Calculated properties

WC gives the (010) surface plane of scandium(III) sulfide [C2/c] (slab thickness = 10.8 Å) an E_vac − E_VBM of 5.84 eV.
AM05 predicts that the (11-20) surface plane of ordered Mg0.5Cd0.5S0.5Te0.5 [R3m] (slab thickness = 8.6 Å) has an E_vac − E_VBM of 5.37 eV.
HISS predicts that an atomically thin sheet of ordered HfS0.5Se1.5 [Pmn2_1] (1L) has an E_vac − E_VBM of 6.55 eV.
GAM predicts that the (100) surface plane of ordered Ga0.4Al0.6As0.6Sb0.4 [I-4m2] (slab thickness = 6.2 Å) has an E_vac − E_VBM of 4.66 eV.
rVV10 predicts that an atomically thin sheet of titanium molybdenum sulfide Ti2Mo3S10 [Cm] (1L) has an E_vac − E_VBM of 6.23 eV.
mBEEF predicts that the (100) surface plane of NaBGeO4 [I-4] (slab thickness = 12.1 Å) has an E_vac − E_VBM of 6.88 eV.
LDA predicts that the (110) surface plane of InBN2 [I-42d] (slab thickness = 4.8 Å) has an E_vac − E_VBM of 5.01 eV.
TASK gives the (010) surface of PbCdOCl2 [P21/c] (12.1 Å film) an E_vac − E_VBM of 7.42 eV.